When 1,3-dimethylimidazol-2-ylidene adsorbed on bare Cu(111) (0.88 nm² cell) is calculated with transition-state theory on optB88-vdW//r²SCAN+rVV10 (remark: not checked against measurements), the Arrhenius parameter E_a of molecular desorption at 250 °C is 1.45 eV, the base-10 logarithm of the rate constant for desorption of the intact molecule in s⁻¹ at 150 °C is 0.0, the base-10 logarithm of the rate constant for desorption of the intact molecule in s⁻¹ at 250 °C is 3.3, the base-10 logarithm of the rate constant for desorption of the intact molecule in s⁻¹ at 350 °C is 5.5 and the base-10 logarithm of the rate constant for desorption of the intact molecule in s⁻¹ at 450 °C is 7.1.